Computed values

- H interstitial near the o-HfO2(100)/a-Al2O3 interface, 3.6 Å into the amorphous Al2O3 from interface 1, bonded to 1 O at charge +1, bonded to 2 Al at charge -1: HISS (remark: one site in one model; a metastable level in HSE06; the same calculation in HSE06 missed its lab check) (0/-1) charge transition level above the VBM of orthorhombic HfO2 3.03 eV
- O interstitial near the o-HfO2(100)/a-SiO2 interface, 1.2 Å into the amorphous SiO2 from interface 1, bonded to 2 O at charge +2, bonded to 1 Hf + 1 Si at charge -2: HSE06 (remark: one site in one model; a metastable level; this method missed its lab check) (0/-1) charge transition level above the VBM of orthorhombic HfO2 2.74 eV, (0/-1) CTL below the CBM of orthorhombic HfO2 3.29 eV, (0/-1) charge transition level above the VBM of amorphous SiO2 3.28 eV, depth of the (0/-1) defect level below the conduction band edge of amorphous SiO2 4.20 eV